First-principles data

Within r²SCAN, BaSr2GaO4F (I4/mcm) is found to have a net magnetic moment of 0.00 μB per atom.
Within r²SCAN, Zn3FeSr2As4 (P3m1, trigonal) is found to have a largest atomic moment of 3.18 μB, a magnetisation of 0.00 T, a size of the spin polarisation at Fermi level of 0.0 % and a lead of parallel spins over the best other order of -137 meV per magnetic atom.
manganese monoxide (Pm-3n, cubic) was studied in r²SCAN+U, where its largest atomic moment equals 4.03 μB, its magnetisation equals 0.00 T and its lead of parallel spins over the best other order equals -113 meV per magnetic atom. In experiments on MnO (Fm-3m), the ordered moment is 5 μB (for Mn, neutron diffraction).
Within r²SCAN+U, MnTi2Cl6 (C2/c) is found to have a density of 2.76 g/cm³ and an energy above competing phases of 63 meV/atom.
BaLaFe2O6 (Fm-3m) was studied in r²SCAN, where its strain at the best simple match to Ni(111) that keeps its symmetry equals 11.3 %.
lithium hafnate (C2/c, monoclinic) was studied in HSE06, where its calculated band gap equals 6.02 eV.
Within r²SCAN, GaMn2NaO4 (Pc, monoclinic) is found to have a largest atomic moment of 3.93 μB, a magnetisation of 0.00 T and a lead of parallel spins over the best other order of -123 meV per magnetic atom.
Al6Ni2Co3Mn4 (I4/mmm, tetragonal) was studied in r²SCAN, where its calculated band gap equals 0.00 eV.
Within r²SCAN, Ni7Cu2O9 (I4/mmm, tetragonal) is found to have a formation energy of -1.03 eV per atom.
Within r²SCAN, GaBaON (P2_1, monoclinic) (treated as non-magnetic) is found to have a volume of 16.6 Å³ per atom.
Mn2AsP (R3m) was studied in r²SCAN, where its density equals 4.26 g/cm³, its energy above competing phases equals 308 meV/atom, its cohesive energy equals 3.37 eV/atom and its states at Fermi level equals 0.45 per eV per atom.
Within r²SCAN, Heusler MnCo2Si (Fm-3m, cubic) is found to have a calculated band gap of 0.00 eV. Experiment gives MnCo2Si (Fm-3m) a band gap of 0 eV (full-Heusler, metallic, no gap).
cubic perovskite lanthanum aluminum oxide was studied in r²SCAN, where its formation energy equals -3.62 eV per atom. Measurements on LaAlO3 (perovskite, R-3c) find a formation enthalpy of -1801.6 kJ/mol (298 K).
RuMnLaO6 (P312, trigonal) was studied in r²SCAN, where its largest atomic moment equals 2.45 μB, its magnetisation equals 0.00 T and its lead of parallel spins over the best other order equals -75.9 meV per magnetic atom.
Within r²SCAN, Ni3Mn2Ge (I4/mmm, tetragonal) is found to have a net magnetic moment of 1.56 μB per atom.
Within r²SCAN, barium monoaluminate (I-4, tetragonal) is found to have a net magnetic moment of 0.00 μB per atom.